| crystal | theory | remark | result |
|---|---|---|---|
| tetragonal TiAlN₂(001) [rock salt (100)]/rhombohedral RbLaO₂(101̄4) stack | r2SCAN+rVV10 with HSE06 band edges | this method failed a lab check: a barrier's change between two metals on one substrate | electron barrier 0.66 eV; hole barrier 4.09 eV |
| Si with an a-Hf₂Y₂O₇ overlayer | r2SCAN meta-GGA | a learned potential made the glass; this method failed its lab check | insulator density 7.044 g/cm³; insulator's optical permittivity 3.930 |
| I4/mcm Fe2B(001) on R-3m CdCN2(01-12) | r2SCAN+rVV10 | - | shortest distance across 1.49 Å; interface dipole 2.24 eV |
| Mg on a 4H-SiC(0001) substrate | r2SCAN meta-GGA | - | interface energy 1.11 J/m² |
| bilayer with HfNI on top of PtSe₂ | r2SCAN+rVV10 with HSE06 band edges | this method failed a lab check: barrier for holes | hole barrier from the lower sheet into the upper -0.557 eV |
| K₀.₅Ag₀.₅TaO₃/BiScO₃ heterostructure (substrate: GdScO₃(001)) | a dielectric-dependent hybrid + SOC | this method failed a lab check: barrier for electrons | electron barrier from the first layer into the second 0.470 eV |
| tetragonal CrO₂(100) on tetragonal Ba₂PbO₄(001) | r2SCAN+rVV10 | this method failed a lab check: work of separation | work of separation 0.79 J/m² |
| tetragonal Nb₄N₅(100) on orthorhombic SrZnO₂(101) | r2SCAN+rVV10 | this method failed a lab check: work of separation | work of separation 1.46 J/m² |
| Cmc21 BaMgF4(010) on P63/mmc CaIn2P2(10-10) | r2SCAN+rVV10 with HSE06 band edges | - | valence offset (film less substrate) -7.60 eV; conduction offset (film less substrate) 0.73 eV |
| Sc₅Si₃ on a Si(110) substrate, with interfacial S | r2SCAN meta-GGA | - | interface energy -0.13 J/m² |
| ZrRu₂ on a 4H-SiC(0001̄) substrate | r2SCAN with HSE06 band edges | this method failed its lab check | electron barrier 1.49 eV; hole barrier 1.64 eV |
| rock-salt MgO(100)/TiO₂(100) [P4₂/mnm] heterointerface | r2SCAN+rVV10 | this method missed its lab check | conduction offset (film less substrate) 3.23 eV |